bare rutile TiO₂(110), ordered monolayer of the phosphonic acid C10H6F17O3P (R-PO(OH)2 → RPO3H* + H*, R = 1H,1H,2H,2H-perfluorodecyl, H* on a surface anion), molecules packed at 2.09 per nm², 2 to a cell | rev-vdW-DF2 (remark: this kind of calculation missed its lab check; sensitive to the slab's thickness) | film thickness from the topmost atom of the uncoated substrate to the topmost atom of the monolayer, ignoring hydrogen 9.3 Å
bare Re(0001), ordered monolayer of the amine C10H6F17N (R-NH2 → RNH2*, R = 1H,1H,2H,2H-perfluorodecyl), 3.81 molecules per nm², 1 per cell | rev-vdW-DF2 (remark: this kind of calculation missed its lab check) | film thickness from the topmost atom of the uncoated substrate to the topmost atom of the monolayer, ignoring hydrogen 15.2 Å